Simulation summary

| Compound | Case | Method | Remark | ⁷⁵As isotropic hyperfine coupling constant a_iso [MHz] | ⁷⁵As dipolar hyperfine coupling A_dip (A∥ = A_iso + 2A_dip) [MHz] |
|---|---|---|---|---|---|
| zinc-blende GaAs | complex formed by an As-site vacancy and Be on the Ga site (V_As–Be_Ga), charge -1, spin 1/2, about Cs symmetry, nucleus: As with 4 Ga at 2.44 to 2.49 Å, 2.49 Å from the atom with the most spin, mean of 2 alike | PBEsol on HSE06 geometries | this charge is never the stable one; the isotropic part lacks core polarization; in a test radical the isotropic part was over 25% off the all-electron value | 111 | 14.9 |